Simulation summary

a-InGaZnO (In:Ga:Zn = 1:4:1), O atom (bonded to 1 In and 2 Ga; 2.85 Å from the defect) at interstitial H (charge -1; as a hydroxyl; nearest metals Ga at 2.4 Å, Zn at 2.5 Å, Ga at 2.8 Å, In at 2.8 Å and Zn at 3.0 Å); DFT (r2SCAN) (remark: such values missed their lab check; a learned potential made the glass; metals trap two of the electrons, and in HSE06 such forms are almost never as stable as charge +1); C_Q (e²qQ/h) of ¹⁷O: 5.68 MHz; electric-field-gradient (EFG) asymmetry η: 0.40
a-InGaZnO (In:Ga:Zn = 2:3:1), O atom (bonded to 1 In and 2 Ga at 1.84 to 2.15 Å) (the higher in coupling of 2 such), non-defective cell, melt-quench realization 7; HSE06 on r²SCAN geometries (remark: such values missed their lab check; a learned potential made the glass); C_Q (e²qQ/h) of ¹⁷O: 4.74 MHz
a-InGaZnO (In:Ga:Zn = 2:1:3), O atom (bonded to 2 In and 1 Zn; 2.81 Å from the defect) at an O vacancy (charge 0; the missing O was bonded to 3 In and 1 Zn; nearest metals In at 1.7 Å, Zn at 1.9 Å, In at 2.5 Å, In at 2.6 Å and In at 3.2 Å); LAK on r²SCAN geometries (remark: such values missed their lab check; a learned potential made the glass; includes a lasting rearrangement of the glass); C_Q (e²qQ/h) of ¹⁷O: 5.24 MHz
In-Ga-O in the amorphous phase (In:Ga at. ratio 1:2), O atom (bonded to 1 In and 2 Ga; 3.49 Å from the defect) at an O vacancy holding one H (charge -1; as H on metal; the missing O was bonded to 3 Ga; nearest metals Ga at 1.6 Å, In at 2.2 Å, Ga at 2.3 Å, Ga at 2.9 Å and Ga at 3.4 Å); HSE06 on r²SCAN geometries (remark: such values missed their lab check; a learned potential made the glass; metals trap two of the electrons, and in HSE06 such forms are almost never as stable as charge +1); C_Q (e²qQ/h) of ¹⁷O: 5.46 MHz
amorphous In-Zn oxide (In:Zn = 1:3), O atom (bonded to 3 In and 1 Zn; 2.89 Å from the defect) at an O vacancy with one H 2.5 Å away (charge -1; as H on metal; the missing O was bonded to 1 In and 3 Zn; the metals nearest to the vacant site are Zn at 1.5 Å, Zn at 1.7 Å, In at 2.1 Å, Zn at 2.1 Å and Zn at 3.1 Å); HSE06 on r²SCAN geometries (remark: such values missed their lab check; a learned potential made the glass; it may ionize in a larger cell; metals trap two of the electrons, and in HSE06 such forms are almost never as stable as charge +1); C_Q (e²qQ/h) of ¹⁷O: -2.88 MHz
InGaZnO4 (amorphous, low density, 5.24 g/cm³), O atom (bonded to 2 Ga and 1 Zn; 3.87 Å from the defect) at an O vacancy with one H 4.2 Å away (charge -1; as H on metal; the missing O was bonded to 2 In and 1 Zn; the metals nearest to the vacant site are In at 1.6 Å, In at 1.8 Å, Zn at 2.2 Å, Zn at 2.6 Å and In at 3.4 Å); LAK on r²SCAN geometries (remark: such values missed their lab check; a learned potential made the glass; metals trap two of the electrons, and in HSE06 such forms are almost never as stable as charge +1; the sign means little, as η is near 1); C_Q (e²qQ/h) of ¹⁷O: -3.68 MHz
Ga-Zn-O in the amorphous phase (Ga:Zn at. ratio 1:1), O atom (bonded to 2 Ga and 1 Zn at 1.86 to 1.97 Å), non-defective cell, melt-quench realization 6; DFT (r2SCAN) (remark: such values missed their lab check; a learned potential made the glass); C_Q (e²qQ/h) of ¹⁷O: 5.22 MHz; electric-field-gradient (EFG) asymmetry η: 0.45
In-Ga-O in the amorphous phase (In:Ga at. ratio 1:5), O atom (bonded to 2 In and 2 Ga at 1.96 to 2.31 Å), non-defective cell, melt-quench realization 7; DFT (r2SCAN) (remark: such values missed their lab check; a learned potential made the glass); C_Q (e²qQ/h) of ¹⁷O: 3.25 MHz; electric-field-gradient (EFG) asymmetry η: 0.68
Ga-Zn-O in the amorphous phase (Ga:Zn at. ratio 1:5), O atom (bonded to 1 Ga and 3 Zn; 3.43 Å from the defect) at interstitial H (charge +1; as a hydroxyl; nearest metals Zn at 2.4 Å, Zn at 2.5 Å, Zn at 2.6 Å, Zn at 2.8 Å and Zn at 2.8 Å); HSE06 on r²SCAN geometries (remark: such values missed their lab check; a learned potential made the glass); C_Q (e²qQ/h) of ¹⁷O: -4.04 MHz
Ga-Zn-O in the amorphous phase (Ga:Zn at. ratio 1:2), O atom (bonded to 2 Ga and 1 Zn; 3.96 Å from the defect) at interstitial H (charge -1; as a hydroxyl; nearest metals Ga at 2.4 Å, Ga at 2.5 Å, Zn at 2.8 Å, Ga at 2.8 Å and Zn at 3.3 Å); HSE06 on r²SCAN geometries (remark: such values missed their lab check; a learned potential made the glass; it may ionize in a larger cell; metals trap two of the electrons, and in HSE06 such forms are almost never as stable as charge +1; includes a lasting rearrangement of the glass); C_Q (e²qQ/h) of ¹⁷O: 5.43 MHz
a-InGaZnO (In:Ga:Zn = 3:2:1), O atom (bonded to 3 In and 1 Ga; 3.41 Å from the defect) at an O vacancy holding one H (charge +1; as H on metal; the missing O was bonded to 3 In; nearest metals In at 2.0 Å, In at 2.5 Å, In at 3.2 Å, In at 3.3 Å and Ga at 3.5 Å); HSE06 on r²SCAN geometries (remark: such values missed their lab check; a learned potential made the glass; the sign means little, as η is near 1); C_Q (e²qQ/h) of ¹⁷O: 3.14 MHz
In-Ga-O in the amorphous phase (In:Ga at. ratio 2:1), O atom (bonded to 2 In and 1 Ga; 3.11 Å from the defect) at an O vacancy holding one H (charge -1; as H on metal; the missing O was bonded to 1 In and 2 Ga; nearest metals Ga at 1.7 Å, Ga at 1.9 Å, In at 1.9 Å, In at 3.2 Å and In at 3.3 Å); LAK on r²SCAN geometries (remark: such values missed their lab check; a learned potential made the glass; it may ionize in a larger cell; metals trap two of the electrons, and in HSE06 such forms are almost never as stable as charge +1); C_Q (e²qQ/h) of ¹⁷O: 4.30 MHz
amorphous In-Ga-Zn oxide (In:Ga:Zn = 1:3:6), O atom (bonded to 1 Ga and 3 Zn at 1.88 to 2.10 Å) (the lower in coupling of 2 such), defect-free, quenched sample 8; DFT (r2SCAN) (remark: such values missed their lab check; a learned potential made the glass); C_Q (e²qQ/h) of ¹⁷O: -1.86 MHz; electric-field-gradient (EFG) asymmetry η: 0.54
Ga-Zn-O in the amorphous phase (Ga:Zn at. ratio 2:1), O atom (bonded to 3 Ga; 3.35 Å from the defect) at an O vacancy (charge 0; the missing O was bonded to 2 Ga and 1 Zn; nearest metals Ga at 1.7 Å, Zn at 1.7 Å, Ga at 2.4 Å, Ga at 3.2 Å and Ga at 3.5 Å); HSE06 on r²SCAN geometries (remark: such values missed their lab check; a learned potential made the glass); C_Q (e²qQ/h) of ¹⁷O: 4.52 MHz
a-InGaZnO (In:Ga:Zn = 1:2:1), O atom (bonded to 3 In at 2.07 to 2.20 Å), non-defective cell, melt-quench realization 5; DFT (r2SCAN) (remark: such values missed their lab check; a learned potential made the glass); C_Q (e²qQ/h) of ¹⁷O: 4.59 MHz; electric-field-gradient (EFG) asymmetry η: 0.85
In-Zn-O in the amorphous phase (In:Zn at. ratio 2:1), O atom (bonded to 2 In and 2 Zn; 3.32 Å from the defect) at an O vacancy (charge +2; the missing O was bonded to 4 In; nearest metals In at 2.1 Å, In at 2.3 Å, In at 2.5 Å, In at 2.6 Å and In at 3.3 Å); HSE06 on r²SCAN geometries (remark: such values missed their lab check; a learned potential made the glass); C_Q (e²qQ/h) of ¹⁷O: 2.92 MHz
In-Ga-O in the amorphous phase (In:Ga at. ratio 3:1), O atom (bonded to 1 In and 2 Ga at 1.83 to 2.49 Å), non-defective cell, melt-quench realization 7; DFT (r2SCAN) (remark: such values missed their lab check; a learned potential made the glass); C_Q (e²qQ/h) of ¹⁷O: 5.54 MHz; electric-field-gradient (EFG) asymmetry η: 0.78
In-Zn-O in the amorphous phase (In:Zn at. ratio 1:2), O atom (bonded to 2 In and 2 Zn; 2.95 Å from the defect) at an O vacancy with two H 4.3 Å away (charge 0; as two H on metals; the missing O was bonded to 4 In; the metals nearest to the vacant site are In at 2.2 Å, In at 2.7 Å, In at 2.7 Å, In at 2.9 Å and Zn at 3.0 Å); DFT (r2SCAN) (remark: such values missed their lab check; a learned potential made the glass; includes a lasting rearrangement of the glass; the sign means little, as η is near 1); C_Q (e²qQ/h) of ¹⁷O: -2.42 MHz; electric-field-gradient (EFG) asymmetry η: 0.95
amorphous form of Ga2O3, O atom (bonded to 3 Ga; 3.59 Å from the defect) at interstitial H (charge +1; as a hydroxyl; nearest metals Ga at 2.4 Å, Ga at 2.4 Å, Ga at 2.8 Å, Ga at 3.0 Å and Ga at 3.3 Å); HSE06 on r²SCAN geometries (remark: such values missed their lab check; a learned potential made the glass); C_Q (e²qQ/h) of ¹⁷O: 5.89 MHz
amorphous In-Ga-Zn oxide (In:Ga:Zn = 2:1:1), O atom (bonded to 1 In, 2 Ga and 1 Zn; 3.57 Å from the defect) at interstitial H (charge +1; as a hydroxyl; nearest metals Ga at 2.4 Å, Ga at 2.6 Å, Ga at 2.8 Å, In at 3.1 Å and Zn at 3.1 Å); DFT (r2SCAN) (remark: such values missed their lab check; a learned potential made the glass); C_Q (e²qQ/h) of ¹⁷O: 4.33 MHz; electric-field-gradient (EFG) asymmetry η: 0.66
a-InGaZnO (In:Ga:Zn = 1:3:2), O atom (of a hydroxyl; neighbours Zn at 2.08 Å (which has 4 O), Zn at 2.08 Å (4 O), In at 2.17 Å (6 O); H at 0.987 Å; 0.99 Å from the defect) at interstitial H (charge +1; as a hydroxyl; nearest metals Zn at 2.5 Å, Zn at 2.5 Å, In at 2.6 Å, In at 2.7 Å and In at 2.8 Å); LAK on r²SCAN geometries (remark: such values missed their lab check; a learned potential made the glass); C_Q (e²qQ/h) of ¹⁷O: -5.38 MHz; electric-field-gradient (EFG) asymmetry η: 0.23
a-InGaZnO (In:Ga:Zn = 5:1:3), O atom (bonded to 3 In and 1 Zn at 2.07 to 2.29 Å), non-defective cell, melt-quench realization 6; DFT (r2SCAN) (remark: such values missed their lab check; a learned potential made the glass); C_Q (e²qQ/h) of ¹⁷O: 3.78 MHz; electric-field-gradient (EFG) asymmetry η: 0.52
a-InGaZnO (In:Ga:Zn = 3:1:1), O atom (bonded to 2 In and 3 Zn; to 2 In and 2 Zn without the defect; 3.58 Å from the defect) at interstitial H (charge -1; as H on metal; nearest metals Zn at 1.7 Å, In at 1.8 Å, Zn at 2.8 Å, Ga at 3.1 Å and In at 3.2 Å); HSE06 on r²SCAN geometries (remark: such values missed their lab check; a learned potential made the glass; usually not the lowest form at this charge); C_Q (e²qQ/h) of ¹⁷O: 2.85 MHz